Simulation summary

Compound, Symmetry, Case, Method, Remark, Average Fermi velocity [×10⁵ m/s]
SrHg, Pm3̄m, r2SCAN structure, r²SCAN, -, 8.19
Hf₂Si (dihafnium silicide), I4/mcm, r2SCAN structure, GGA-PBEsol, -, 4.95
Lu₇Te, Cmcm, "r2SCAN structure, axes a < b < c", GGA-PBEsol, "a lower, magnetic state may exist", 2.20
Pt₅ZnP, P4/mmm, r2SCAN structure, GGA-PBEsol, -, 5.35
PbNbS₂, P6₃/mmc, r2SCAN structure, LAK, -, 9.23
CaAg2, Imma, "r2SCAN structure, axes a < b < c", r2SCAN with spin–orbit coupling, -, 8.50
LuNi₄P₂, P4₂/mnm, r2SCAN structure, GGA-PBEsol, -, 2.54
NaTl-type LiZn, Fd3̄m, r2SCAN structure, GGA-PBEsol, -, 10.7